Simulation summary

| compound | symmetry | case | theory | remark | result | experiment |
|---|---|---|---|---|---|---|
| C14H14Cl2ZnN2O | P-1, #2 | same cell size and shape as C14H14Cl2HgN2O | LDA | doubtful | electron effective mass m* 6.86 m_0 | - |
| KRhSe2 | R-3m, #166 | - | PBE0 | - | average volume per atom 23 Å³/atom | - |
| CsScZnF6 | P312 | - | HSE06 | - | calculated E_gap 7.9 eV | - |
| Hf3TiP4 | P-3m1 | - | TM | doubtful: it includes the strain energy of another functional's geometry | ΔHf -1.3 eV per atom | - |
| TiCu7 | P-6m2, #187 | - | BLYP | - | density of electronic states g(E) within roughly 0.2 eV on either side of the Fermi level 0.532 states/eV per atom | - |
| MgLaIrGe2 | I-4m2, #119 | uniaxial strain ∥ [001]: +3.6% | HSE06 | - | average volume per atom 20 Å³/atom | - |
| Pt3Cu5 | Cmmm, #65 | - | HSE06 | - | calculated E_gap 0.0 eV | - |
| Na3VTe4 | R3m | at 6 GPa | HSE06 | - | calculated minimum direct energy gap 0.516 eV | - |
| Hf3PtS4Te4 | P2/m | +3% biaxial strain in the (100) plane | r²SCAN+D3(BJ) | - | average volume per atom 27 Å³/atom | - |
| C10H12N2O8S2 | P-1 | at 1 GPa | r²SCAN+rVV10 | - | calculated E_gap 3.9 eV | - |
| Hf2Rh | I4/mmm, #139 | same cell size and shape as Ti2Rh | WC | - | calculated E_gap 0.0 eV | unstrained Hf2Rh (Ti2Ni type, Fd-3m): band gap 0 eV (a metal, no gap) |
| TiCo2PtSi4 | Pm, #6 | - | PBEsol | - | mean distance between the platinum site and the 6 closest atoms 2.448 Å | - |
| In3Ga2SbAs4 | Cm, #8 | - | SCAN+rVV10 | - | ΔHf -0.3 eV per atom | - |
| SiGe | P-6m2 | - | rSCAN | - | calculated E_gap 0.6 eV | Si0.5Ge0.5 (alloy, amorphous): optical gap 1.43 eV (film, hydrogenated a-Si,Ge:H, about 50 at.% Ge, magnetron sputtered, Tauc plot) |
| C5H4P2O3Se2 | P-1, #2 | - | rVV10 | doubtful: the cell isn't fully relaxed | average volume per atom 15 Å³/atom | - |
| ZnSnP14 | Pnma, #62 | uniaxial strain ∥ [010]: -1.5% | PET-MAD-S 1.6 (machine-learned potential) | - | average volume per atom 21 Å³/atom | - |
| xenon difluoride | I4/mmm, #139 | uniaxial strain ∥ [001]: -0.75% | r²SCAN+D3(BJ) | - | average volume per atom 21 Å³/atom | - |
| wurtzite CdO | P63mc | +1% uniaxial strain along [11-20] | HSE06 | - | calculated E_gap 1.1 eV | CdO (Fm-3m): optical gap 2.29 eV (polycrystal, direct, Burstein-shifted, electron concentration 0.9 to 1.6e20 cm-3, photocurrent quantum yield spectra) |
| VAu | Pm-3m | - | PET-OMat-S (machine-learned potential) | - | energy difference ΔE with respect to the P21/m phase 141.8 meV/atom | - |
| Mg2Zn4Se5Te | Cm, #8 | (100)-plane biaxial strain: +2% | HSE06 | - | calculated E_gap 2.0 eV | - |
| Cd3Zn2Te4Se | Cm, #8 | at 3 GPa | r2SCAN | - | calculated minimum direct energy gap 1.317 eV | - |
| ZrV2O6 | Cm, #8 | up-up-down spin configuration | WC | - | net magnetization 0.1 μB/atom | - |
| Sc3FeGa3Ge2 | P-62m, #189 | (10-10)-plane biaxial strain: +2% | PBEsol | - | density of electronic states g(E) within roughly 0.2 eV on either side of the Fermi level 0.360 states/eV per atom; ΔE vs. the undeformed cell 8.140 meV/atom; ⟨σ∥⟩ (tension positive) 3.875 GPa | - |
| Sr2CaGa2P4 | P1, #1 | - | r²SCAN0 | - | calculated E_gap 2.6 eV | - |